Simulation summary

Within r2SCAN+rVV10, one Mo adatom at the A step of Cu(111), the step with a square microfacet (remark: this method missed its lab check on metal adatoms; one such structure, met by chance) is found to have an adsorption energy relative to the gas-phase atom after incorporation into or restructuring of the surface of -3.535 eV. a single Ru adatom on one layer of pseudomorphic Cu on Ir(111) was studied in r2SCAN+rVV10 (remark: this method missed its lab check on metal adatoms; the added element's arrangement is assumed; one such structure, met by chance), where its adsorption energy relative to the gas-phase atom after incorporation into or restructuring of the surface equals -5.153 eV. an isolated Mo adatom on W(110) whose top layer contains Ge at a fraction of 1/4 was studied in r2SCAN+rVV10 (remark: this method missed its lab check on metal adatoms; the added element's arrangement is assumed; one such structure, met by chance), where its adsorption energy relative to the gas-phase atom after incorporation into or restructuring of the surface equals -6.533 eV. a lone silicon adatom on bare cubic-phase TaN(100) with a distorted structure was studied in rev-vdW-DF2 (remark: not checked against measurements; a soft, vacancy-free slab, unlike the real crystal; one such structure, met by chance), where its adsorption energy relative to the gas-phase atom after incorporation into or restructuring of the surface equals -4.538 eV. a single Rh adatom on bare InAs(110) was studied in r2SCAN+rVV10 (remark: this method missed its lab check on metal adatoms; one such structure, met by chance), where its adsorption energy relative to the gas-phase atom after incorporation into or restructuring of the surface equals -4.195 eV. an isolated Mo adatom at the B-type step (triangular microfacet) on Au(111) was studied in r2SCAN+rVV10 (remark: this method missed its lab check on metal adatoms; probably depends on the cell's size; one such structure, met by chance), where its adsorption energy relative to the gas-phase atom after incorporation into or restructuring of the surface equals -3.783 eV. Within r2SCAN+rVV10, a single Mo adatom at a B step (with a triangular microfacet) of Al(111) (remark: this method missed its lab check on metal adatoms; functionals disagree on its spin; one such structure, met by chance) is found to have an adsorption energy relative to the gas-phase atom after incorporation into or restructuring of the surface of -5.399 eV. Within PBEsol, a single C atom adsorbed on Ti(0001) (remark: not checked against measurements; the program warned about an electronic state; one such structure, met by chance) is found to have an adsorption energy relative to the gas-phase atom after incorporation into or restructuring of the surface of -9.751 eV. Within r2SCAN+rVV10, a lone tungsten atom on ruthenium (0001) carrying 25% of a monolayer of chlorine (remark: this method missed its lab check on metal adatoms; the slab's magnetism may be an artefact; the added element's arrangement is assumed; one such structure, met by chance) is found to have an adsorption energy relative to the gas-phase atom after incorporation into or restructuring of the surface of -7.182 eV. a single W adatom at an A step (with a square microfacet) of Pt(111) was studied in PBEsol (remark: the same calculation in r2SCAN+rVV10 missed its lab check on metal adatoms; one such structure, met by chance), where its adsorption energy relative to the gas-phase atom after incorporation into or restructuring of the surface equals -9.696 eV. a single Mo atom adsorbed on Rh(110) was studied in PBEsol (remark: the same calculation in r2SCAN+rVV10 missed its lab check on metal adatoms; one such structure, met by chance), where its adsorption energy relative to the gas-phase atom after incorporation into or restructuring of the surface equals -7.193 eV. a single W adatom on Ta(110) with Si in a quarter of its top layer was studied in r2SCAN+rVV10 (remark: this method missed its lab check on metal adatoms; the added element's arrangement is assumed; one such structure, met by chance), where its adsorption energy relative to the gas-phase atom after incorporation into or restructuring of the surface equals -7.360 eV. a lone Cu atom adsorbed on H-covered Si(100)-2×1 (two H per dimer, one on each Si atom) was studied in r2SCAN+rVV10 (remark: this method missed its lab check on metal adatoms; one such structure, met by chance), where its adsorption energy relative to the gas-phase atom after incorporation into or restructuring of the surface equals -2.237 eV. Within r2SCAN+rVV10, one Cu atom adsorbed on bare NiSi(010) (Pnma, b < a and b < c) (remark: this method missed its lab check on metal adatoms; the thin slab distorts; the surface is metastable, as it has a lower form; one such structure, met by chance) is found to have an adsorption energy relative to the gas-phase atom after incorporation into or restructuring of the surface of -4.429 eV. an Mo adatom at a close-packed step on Mo(110) with Ag at alternate step-edge sites was studied in r2SCAN+rVV10 (remark: this method missed its lab check on metal adatoms; the slab's magnetism may be an artefact; the added element's arrangement is assumed; one such structure, met by chance), where its adsorption energy relative to the gas-phase atom after incorporation into or restructuring of the surface equals -6.295 eV.